With rev-vdW-DF2, we obtain for the reaction Ru(CH3)Cl(CO)3* → RuCl(CO)3* + CH3* on Ru(0001) (remark: this method puts whole depositions too far uphill) a reaction energy with each species adsorbed separately of -0.84 eV.
Calculations on an O atom (bonded to 1 In, 1 Ga and 2 Zn; 2.78 Å from the defect) at an O vacancy (charge +2; the missing O was bonded to 3 Ga; nearest metals Ga at 2.0 Å, Ga at 2.1 Å, Ga at 2.2 Å, Zn at 2.7 Å and Zn at 3.1 Å) in amorphous InGaZnO_x (In/Ga/Zn molar ratio 1/2/1) with LAK on r2SCAN geometries (remark: such values missed their lab check; a learned potential made the glass) yield a ¹⁷O C_Q of -3.11 MHz.